First-principles data

[rev-vdW-DF2//r²SCAN+rVV10] (0001) face of beta-Si3N4 carrying 6.0 NH2 and 6.0 NH groups per square nanometer, etch step (*N)2(*NH)SiBr + HF(g) + H2O(g) → (*N)2(*NH)SiF + HBr(g) + H2O(g) (HF replacing Br, with H2O as the proton's relay), A_cell = 1.50 nm² (remark: not checked against measurements; a proton is already shared or passed in the adsorbed state): energy of co-adsorption of both molecules prior to reaction (exothermic negative) = -1.41 eV
[HSE06-D3(BJ)//r²SCAN+rVV10] α-cristobalite SiO2(101) at a hydroxyl coverage of 4.9 nm⁻² (one OH per silanol Si), reaction O-H* + SiCl4 + NMe3 → O-SiCl3* + NMe3·HCl (first ligand exchange), A_cell = 1.63 nm² (remark: not checked against measurements): co-adsorption energy, both molecules, before reaction (negative = bound) = -1.42 eV, reaction energy from separated reactants to separated products = -1.22 eV, overall reaction energy at the most favourable site found (isolated reactants → isolated products) = -1.34 eV, reaction energy ΔEr before product desorption, referenced to the separated reactants = -2.69 eV, desorption energy of the gas-phase product = 1.46 eV